Computed values

With r2SCAN meta-GGA, we obtain for orthorhombic La2 O6 W1 in P2$_{1}$2$_{1}$2$_{1}$ a strongest infrared line of 323 cm-1, a strongest infrared line's intensity of 1207 km/mol, a total infrared intensity of 10654 km/mol and a highest polar longitudinal frequency of 819 cm-1.
With r²SCAN+rVV10 and r²SCAN, we obtain for monoclinic Sb1 Sr1 Zn1 in C2/m a strongest infrared line of 156 cm-1, a strongest infrared line's intensity of 180 km/mol, a total infrared intensity of 541 km/mol and a highest polar longitudinal frequency of 180 cm-1.
Calculations on rhombohedral Cd1 Mg1 S2 in R3m with r2SCAN meta-GGA yield a strongest infrared line of 325 cm-1, a strongest infrared line's intensity of 489 km/mol, a total infrared intensity of 1317 km/mol and a highest polar longitudinal frequency of 395 cm-1.
With r2SCAN meta-GGA, we obtain for cubic Ga3 Ge3 I1 Na4 O12 in P$\bar{4}$3n a strongest infrared line of 789 cm-1, a strongest infrared line's intensity of 4539 km/mol, a total infrared intensity of 10767 km/mol and a highest polar longitudinal frequency of 858 cm-1.